Computed values

When an O atom (bonded to 2 In and 1 Zn at 1.96 to 2.13 Å) in a-InGaZnO4 obtained at a quenching rate of 270 K ps⁻¹ (defect-free quenched configuration #6) is calculated with r²SCAN with semicore states (remark: such values missed their lab check; a learned potential made the glass), the C_Q (e²qQ/h) of ¹⁷O is 5.63 MHz.